First-principles data

With HSE06 (partly with r2SCAN force constants) + T-matrix and Boltzmann transport, we obtain for B_{O} in periclase (magnesium oxide) (charge state 0, 3 unpaired spins, defect concentration 1e20 cm⁻³) (remark: the same calculation in r2SCAN missed its lab check; leaves out scattering by the defect's spin or reorientation) an average phonon-defect scattering rate at 2 THz of 0.078 ns⁻¹, an average phonon-defect scattering rate at 3 THz of 0.49 ns⁻¹, an average phonon-defect scattering rate at 4 THz of 2.0 ns⁻¹, an average phonon-defect scattering rate at 6 THz of 18 ns⁻¹, an average phonon-defect scattering rate at 8 THz of 140 ns⁻¹ and an average phonon-defect scattering rate at 12 THz of 140 ns⁻¹. With r2SCAN meta-GGA, we obtain for a Ga atom (bonded to 4 O; to 5 O without the defect; 3.95 Å from the defect) at an O vacancy holding one H (charge +1; as H on metal; the missing O was bonded to 1 In and 2 Ga; nearest metals Ga at 1.7 Å, Ga at 1.8 Å, In at 2.6 Å, Ga at 3.3 Å and In at 3.7 Å) in In-Ga-O in the amorphous phase (In:Ga at. ratio 1:5) (remark: such values missed their lab check; a learned potential made the glass) a quadrupole interaction constant C_Q of the ⁷¹Ga nucleus of -18.4 MHz and an asymmetry parameter η of the electric field gradient tensor of 0.68. Calculations on a C atom (in C8H20N2Si; bonded to 3 H and C; one of 4 alike) of reacted SiH2(NEt2)2 (split into C8H20N2Si (on Ir) and 2 × H (on Ir)) on bare Ir(111) (coverage 0.63 per nm²) with RPBE ΔSCF on r2SCAN+rVV10 geometries (remark: not checked against measurements; other products may be lower; a charge-transfer final state, so the main line may lie higher) yield a core-level C 1s binding-energy shift (relative to C bonded to 3 H and C in gaseous SiH2(NEt2)2, after adding the adsorbate-free surface's work function) of 0.07 eV. With r2SCAN meta-GGA, we obtain for ZnO (zinc oxide) in P6₃mc (wurtzite-type, uniaxial tension along [21̄1̄0] superimposed on a constant 8 GPa hydrostatic pressure, other stresses relaxed, stress and strain excluding the hydrostatic preload) a ΔV/V_0 at 13.1% tensile strain of -1.6 %, a ΔV/V_0 at 13.8% tensile strain of -2.0 %, a ΔV/V_0 at 15% tensile strain of -2.9 % and a ΔV/V_0 at 17.5% tensile strain of -5.8 %. With PBEsol on HSE06 geometries, we obtain for a C_{N}-C_{N} pair in wurtzite aluminum nitride in P6₃mc (charge -1, spin 1/2, about Cs symmetry, nucleus: Al with 1 C at 1.91 Å and 3 N at 1.91 to 1.93 Å, 1.91 Å from the atom with the most spin) a ²⁷Al quadrupolar coupling constant of -7.65 MHz and a spin-up minus spin-down electron count in the atom's Voronoi cell of 0.004 electrons. Calculations on an O atom (neighbours Ga at 1.82 Å (which has 4 O), Zn at 2.01 Å (4 O), In at 2.28 Å (5 O), In at 2.46 Å (6 O); 3.28 Å from the defect) at an O vacancy (charge +2; the missing O was bonded to 3 In; nearest metals In at 2.3 Å, In at 2.4 Å, In at 2.5 Å, Zn at 3.2 Å and In at 3.4 Å) in a-In–Ga–Zn–O with cation ratio In:Ga:Zn = 2:1:2 (1 eV broadening applied, energy calibrant: measured ZnO peak) with r2SCAN with half a core hole (remark: not checked against measurements; a learned potential made the glass; includes a lasting rearrangement of the glass) yield an absolute height of the 1st of 2 peaks in the oxygen K-edge absorption spectrum of 1.15 Mb and an O K-edge XAS intensity at the top of peak 2 of 2 (as a cross section) of 0.96 Mb. With binary-encounter-Bethe (BEB) theory on G0W0 levels//ωB97X-D3(BJ), we obtain for gaseous RuO2H2 (name: dihydridodioxoruthenium) (remark: not checked against measurements) a peak total electron-impact ionisation cross-section of 8.59 Å² and an electron energy at the ionization cross section maximum of 90 eV. With LAK on r2SCAN geometries, we obtain for a Ga atom (with a share of the trapped electrons; neighbours O at 1.85, 1.90 and 1.94 Å; nearest metal In at 2.61 Å; 1.68 Å from the defect) at an O vacancy (charge 0; the missing O was bonded to 1 In and 2 Ga; nearest metals In at 1.6 Å, Ga at 1.7 Å, Ga at 2.2 Å, Zn at 3.4 Å and Zn at 3.5 Å) in a-In–Ga–Zn–O with cation ratio In:Ga:Zn = 2:1:1 (remark: such values missed their lab check; a learned potential made the glass) a quadrupole interaction constant C_Q of the ⁷¹Ga nucleus of -22.3 MHz and an asymmetry parameter η of the electric field gradient tensor of 0.57.